Computed values

r²SCAN+D3(BJ) gives alpha-Bi2SeO5 [Aem2] a lowest optical phonon at the zone centre (negative if imaginary) of 16.21 cm⁻¹.